At the DFT-r2SCAN level, Sc2CoSi2 in C2/m (remark: the magnetic order is undecided) shows a net magnetic moment of 0.09 μB/atom.
According to DFT-r2SCAN, intermetallic Ca₄Hg₃Bi in I4/mmm has a net magnetic moment of 0.00 μB/atom.